Computed values

We ran r2SCAN on an In atom (bonded to 5 O; 3.76 Å from the defect) at an O vacancy holding two H (charge +2; as one H on metal and a hydroxyl; the missing O was bonded to 4 In; nearest metals In at 1.9 Å, In at 2.4 Å, In at 2.5 Å, In at 2.9 Å and Zn at 3.5 Å) in amorphous In-Zn-O with In:Zn = 2:1 (remark: not checked against measurements; a learned potential made the glass; without the cell's charged background, about 0.2 eV higher per unit of positive charge; with the core hole its sign may differ) and found that its In 1s binding energy shift in the initial-state approximation, relative to the In mean in the pristine film is 0.35 eV and its In 1s BE shift (initial state only, same atom, defective minus pristine) is -0.01 eV.
When an In atom (bonded to 7 O; to 6 O without the defect; 3.92 Å from the defect) at an O vacancy holding two H (charge +2; as one H on metal and a hydroxyl; the missing O was bonded to 1 In and 2 Ga; nearest metals Ga at 1.9 Å, Ga at 2.2 Å, In at 2.8 Å, In at 3.4 Å and In at 3.5 Å) in amorphous 3:1:1 indium-gallium-zinc oxide is calculated with r2SCAN (remark: not checked against measurements; a learned potential made the glass; without the cell's charged background, about 0.2 eV higher per unit of positive charge; with the core hole its sign may differ), the In 1s binding energy shift in the initial-state approximation, relative to the In mean in the pristine film is -0.01 eV and the In 1s BE shift (initial state only, same atom, defective minus pristine) is 0.21 eV.
When an In atom (bonded to 5 O; 2.56 Å from the defect) at interstitial H (charge +1; as a hydroxyl; nearest metals In at 2.5 Å, In at 2.6 Å, In at 2.7 Å, Ga at 2.7 Å and Zn at 3.0 Å) in amorphous 5:1:6 indium-gallium-zinc oxide is calculated with r2SCAN (remark: not checked against measurements; a learned potential made the glass; without the cell's charged background, about 0.2 eV higher per unit of positive charge; with the core hole its sign may differ), the In 1s binding energy shift in the initial-state approximation, relative to the In mean in the pristine film is -0.09 eV and the In 1s BE shift (initial state only, same atom, defective minus pristine) is 0.27 eV.
We ran r2SCAN on an In atom (bonded to 5 O and 1 H; to 6 O without the defect; 2.19 Å from the defect) at interstitial H (charge -1; as H on metal; nearest metals Ga at 1.7 Å, In at 2.2 Å, In at 2.8 Å, Ga at 2.9 Å and Ga at 3.1 Å) in amorphous In-Ga oxide (In:Ga = 2:1) (remark: not checked against measurements; a learned potential made the glass; the structure isn't a minimum in HSE06; usually not the lowest form at this charge; without the cell's charged background, about 0.2 eV higher per unit of positive charge; with the core hole its sign may differ) and found that its In 1s binding energy shift in the initial-state approximation, relative to the In mean in the pristine film is 0.12 eV and its In 1s BE shift (initial state only, same atom, defective minus pristine) is 0.56 eV.
We ran r2SCAN on an In atom (bonded to 5 O and 1 H; to 5 O without the defect; 1.93 Å from the defect) at an O vacancy holding one H (charge +1; as H on metal; the missing O was bonded to 1 In and 2 Ga; nearest metals Ga at 1.8 Å, In at 1.9 Å, Ga at 2.8 Å, Ga at 3.3 Å and Ga at 3.4 Å) in amorphous 2:3:1 indium-gallium-zinc oxide (remark: not checked against measurements; a learned potential made the glass; without the cell's charged background, about 0.2 eV higher per unit of positive charge; with the core hole its sign may differ) and found that its In 1s binding energy shift in the initial-state approximation, relative to the In mean in the pristine film is 0.41 eV and its In 1s BE shift (initial state only, same atom, defective minus pristine) is 0.49 eV.
When an In atom (bonded to 7 O; to 6 O without the defect; 1.92 Å from the defect) at an O vacancy with one H 6.8 Å away (charge +1; as H on metal; the missing O was bonded to 2 In, 1 Ga and 1 Zn; the metals nearest to the vacant site are Zn at 1.9 Å, In at 1.9 Å, Ga at 2.3 Å, In at 2.5 Å and In at 3.4 Å) in amorphous 3:2:1 indium-gallium-zinc oxide is calculated with r2SCAN (remark: not checked against measurements; a learned potential made the glass; includes a lasting rearrangement of the glass; without the cell's charged background, about 0.2 eV higher per unit of positive charge; with the core hole its sign may differ), the In 1s binding energy shift in the initial-state approximation, relative to the In mean in the pristine film is -0.14 eV and the In 1s BE shift (initial state only, same atom, defective minus pristine) is 0.06 eV.
We ran r2SCAN on an In atom (bonded to 5 O; to 6 O without the defect; 2.95 Å from the defect) at interstitial H (charge -1; as a hydroxyl; nearest metals In at 2.5 Å, In at 2.6 Å, In at 2.7 Å, In at 2.9 Å and In at 3.0 Å) in amorphous-phase In<sub>2</sub>O<sub>3</sub> (remark: not checked against measurements; a learned potential made the glass; it may ionize in a larger cell; metals trap two of the electrons, and in HSE06 such forms are almost never as stable as charge +1; without the cell's charged background, about 0.2 eV higher per unit of positive charge; with the core hole its sign may differ) and found that its In 1s binding energy shift in the initial-state approximation, relative to the In mean in the pristine film is 0.00 eV and its In 1s BE shift (initial state only, same atom, defective minus pristine) is 0.08 eV.
We ran r2SCAN on an In atom (with a share of the trapped electrons; neighbours O at 2.16, 2.17, 2.25, 2.26 and 2.61 Å; nearest metal Zn at 2.62 Å; 2.06 Å from the defect) at an O vacancy (charge 0; the missing O was bonded to 2 In and 1 Zn; nearest metals Zn at 1.3 Å, In at 2.1 Å, In at 2.2 Å, Ga at 2.9 Å and Ga at 3.0 Å) in amorphous In-Ga-Zn oxide (In:Ga:Zn = 2:1:3) (remark: not checked against measurements; a learned potential made the glass; with the core hole its sign may differ) and found that its In 1s binding energy shift in the initial-state approximation, relative to the In mean in the pristine film is -0.01 eV and its In 1s BE shift (initial state only, same atom, defective minus pristine) is 0.21 eV.
We ran r2SCAN on an In atom (bonded to 5 O; to 6 O without the defect; 2.52 Å from the defect) at an O vacancy (charge +2; the missing O was bonded to 3 In and 1 Ga; nearest metals In at 2.2 Å, In at 2.3 Å, Ga at 2.4 Å, In at 2.5 Å and In at 3.3 Å) in amorphous 2:1:1 indium-gallium-zinc oxide (remark: not checked against measurements; a learned potential made the glass; without the cell's charged background, about 0.2 eV higher per unit of positive charge; with the core hole its sign may differ) and found that its In 1s binding energy shift in the initial-state approximation, relative to the In mean in the pristine film is 0.45 eV and its In 1s BE shift (initial state only, same atom, defective minus pristine) is 0.19 eV.